Simulation summary

Zr2Rh2GeTe (P-4m2), (110) surface; PBEsol; surface energy: 1.84 J/m²
Ca1 O1 (P63/mmc, no. 194), (11-24) surface; r2SCAN; surface energy: 1.33 J/m² [expt.: Ca1 O1 (Fm-3m): mean surface energy 1.31 J/m² (heat of solution)]
Ca1 N2 O2 Y3 (R-3m, no. 166), (01-18) surface; r2SCAN; surface energy: 1.08 J/m²
Bi3 Te1 Y2 (P4/nmm, no. 129), (111) surface; r2SCAN+rVV10; surface energy: 0.66 J/m²
Ca1 Pb2 Sn1 Te4 (R-3m, no. 166), (01-18) surface; r2SCAN; surface energy: 0.25 J/m²
Pb3Th5O4 (P4/mmm), (112) surface; r2SCAN; surface energy: 0.99 J/m²
Si10 Ta2 W3 (C2/m, no. 12), (31-1) surface; r2SCAN; surface energy: 2.25 J/m²
Cu2 Se1 Te2 Zr1 (C2/m, no. 12), (40-1) surface; r2SCAN; surface energy: 0.23 J/m²
B3 Be1 Ru1 Tc1 Y2 (Pc, no. 7), (101) surface; r2SCAN; surface energy: 2.14 J/m²
Ba2TiNbO6 (Fm-3m), (110) surface; r2SCAN; surface energy: 1.45 J/m²
Hg2 Pd1 Pt1 (I4/mmm, no. 139), (213) surface; r2SCAN; surface energy: 0.98 J/m²
Ag2 Be1 Ge1 S4 (I-4, no. 82), (101) surface; r2SCAN; surface energy: 0.46 J/m²
Ir2 Si3 (P63/mmc, no. 194), (10-10) surface; r2SCAN; surface energy: 1.43 J/m²
NaLi3Be2F8 (Ima2), (100) surface; r2SCAN; surface energy: 0.37 J/m²
Bi1 Cs2 Rb1 Te3 (Pnma, no. 62), (101) surface; r2SCAN+rVV10; surface energy: 0.19 J/m²
Be1 Co2 N2 (Pm, no. 6), (10-1) surface; r2SCAN (remark: may be polar); surface energy: 1.00 J/m²